Simulation summary

When regular Hf-O bonding site near the all-amorphous interface of HfO₂ on InGa₃Zn₂O₈ (1.6 Å into the amorphous HfO2 from interface 2, total charge 0, reaction: Hf-O + HF → Hf-F + H-O) is calculated with RPBE (remark: one path at one site in one model; a doubtful saddle; no saddle lies above both ends; more than one step, with one saddle converged; not checked against measurements), the energy of the transition state relative to the neutral site alone and HF in the gas is 1.50 eV.

When regular Si-O bonding site near the all-amorphous interface of HfO₂ on SiO₂ (1.3 Å into the amorphous SiO2 from interface 1, total charge 0, reaction: Si-O + HF → Si-F + H-O) is calculated with HISS (remark: one path at one site in one model; an end point may not be fully relaxed; more than one step, with one saddle converged; not checked against measurements), the energy of the transition state relative to the neutral site alone and HF in the gas is 1.44 eV.

When a regular Al-O bond near the interface of Al2O3 on GaN(0001) (1.6 Å into the amorphous Al2O3 from interface 1, the Ga face, (0001), of GaN against Al2O3, total charge 0, reaction: among the atoms of Al-O + HF, a step that breaks O-Al, Al-O and O-Al and forms Ga-O, O-Al, O-Al, O-Al, Al-O and Al-F) is calculated with r2SCAN (remark: one path at one site in one model; a more direct path may be much lower; not checked against measurements), the energy of the transition state relative to the neutral site alone and HF in the gas is 1.21 eV.

We ran r2SCAN on ordinary Ge–Ge bond in the vicinity of the Ge(001)/GeO₂ interface (1.1 Å into the Ge from interface 1, total charge 0, reaction: Ge-Ge + HF → Ge-F + H-Ge) (remark: one path at one site in one model; more than one step, with one saddle converged; not checked against measurements) and found that its energy of the transition state relative to the neutral site alone and HF in the gas is 2.21 eV.

When a regular Zn-O bond near the interface of amorphous SiO2 on amorphous InGaZnO4 (0.6 Å into the amorphous SiO2 from interface 1, total charge 0, reaction: Zn-O + HF → Zn-F + H-O) is calculated with RPBE (remark: one path at one site in one model; no saddle lies above both ends; not checked against measurements), the energy of the transition state relative to the neutral site alone and HF in the gas is 1.70 eV.

We ran HSE06 on regular In-O bonding site near the all-amorphous interface of Al₂O₃ on InGaZnO₄ (3.3 Å into the amorphous InGaZnO4 from interface 2, total charge 0, reaction: In-O + HF → In-F + H-O) (remark: one path at one site in one model; a higher saddle may be missing; more than one step, with one saddle converged; not checked against measurements) and found that its energy of the transition state relative to the neutral site alone and HF in the gas is 0.21 eV.

We ran HSE06 on an O vacancy near the interface of HfO₂ on SiO₂ on Si(001) (0.7 Å into the amorphous SiO2 from interface 1, the upper (001) face of Si against SiO2, total charge 0, reaction: Si-Si + HF → Si-F + H-Si) (remark: one path at one site in one model; an end point may not be fully relaxed; not checked against measurements) and found that its energy of the transition state relative to the neutral site alone and HF in the gas is 1.08 eV and its energy of the final state relative to the neutral site alone and HF in the gas is -1.75 eV.

We ran HSE06 on regular Hf-O bonding site near the all-amorphous interface of HfO₂ on In₂O₃ (2.0 Å into the amorphous HfO2 from interface 1, total charge 0, reaction: among the atoms of Hf-O + HF, a step that breaks O-H and forms O-H) (remark: one path at one site in one model; a more direct path may be much lower; an end point may not be fully relaxed; more than one step, with one saddle converged; not checked against measurements) and found that its energy of the transition state relative to the neutral site alone and HF in the gas is -0.05 eV.

When a regular Si-N bond near the interface of Si2N2O on Si(001) (2.2 Å into the amorphous Si2N2O from interface 1, total charge 0, reaction: Si-N + HF → Si-F + H-N) is calculated with HISS (remark: one path at one site in one model; the bonds that change differ from those named; may include a change elsewhere in the stack; more than one step, with one saddle converged; not checked against measurements), the energy of the transition state relative to the neutral site alone and HF in the gas is 1.55 eV.

We ran r2SCAN on an O vacancy near the interface of SiO2 on Si0.75Ge0.25(001) strained to Si (0.9 Å into the Si0.75Ge0.25 from interface 1, total charge 0, reaction: Si-Si + HF → Si-F + H-Si) (remark: one path at one site in one model; not checked against measurements) and found that its energy of the transition state relative to the neutral site alone and HF in the gas is 0.74 eV and its energy of the final state relative to the neutral site alone and HF in the gas is -1.66 eV.

When regular Al-O bonding site near the all-amorphous interface of ZrO₂ on Al₂O₃ (1.0 Å into the amorphous Al2O3 from interface 1, total charge 0, reaction: among the atoms of Al-O + HF, a step that breaks Zr-F, Zr-F, O-Al, O-H and Al-O and forms O-H, Al-F and Al-F) is calculated with r2SCAN (remark: one path at one site in one model; a more direct path may be much lower; an end point may not be fully relaxed; not checked against measurements), the energy of the transition state relative to the neutral site alone and HF in the gas is 1.10 eV.

When regular In-O bonding site near the all-amorphous interface of HfO₂ on In₃GaZn₂O₈ (2.3 Å into the amorphous In3GaZn2O8 from interface 1, total charge 0, reaction: among the atoms of In-O + HF, a step that breaks O-H and forms O-H) is calculated with r2SCAN+rVV10 (remark: one path at one site in one model; a more direct path may be much lower; not checked against measurements), the energy of the transition state relative to the neutral site alone and HF in the gas is 0.86 eV.